lutetium tin oxide Lu$_{2}$SnO$_{5}$ [Cmcm] | r2SCAN+rVV10 | ρ: 7.77 g cm⁻³ | formation energy with respect to competing phases: 73 meV atom⁻¹ | E$_{coh}$ per atom: 6.49 eV atom⁻¹
holmium beryllium sulfide Ho$_{5}$BeS$_{4}$ [I4/m] | DFT (r2SCAN) | ρ: 7.64 g cm⁻³ | electronic density of states at the Fermi level N(E$_{F}$): 0.29 per eV per atom